DFT results

gaseous [HfBr4]2 by PBE0-D3(BJ) → minimum Hf-Br distance from the central atom to a ligand 2.443 Å, largest Hf-Br separation between central Hf and a ligand Br 2.794 Å, intrinsic atomic orbital (IAO) charge of the central Hf atom 1.01 e, central-atom Hf charge from Bader charge analysis 2.29 e, d(M···M), M = central atom 4.125 Å